Calculated properties

compound & case & functional & remark & passivation reaction energy (negative if exothermic) exchanging atoms with fcc Al and Si (Fermi level at mid-gap of 4H-SiC) [eV] \\
\hline
C3≡Si• center with its central Si replaced by Al near the polar-face 4H-SiC/SiO2 interface & at a depth of 0.8 Å in 4H-SiC, measured from interface 1 between its Si face (0001) and SiO2 & HISS & one site in one model; a hybrid's energy for a metal is a doubtful reference; not checked against measurements & -0.94 \\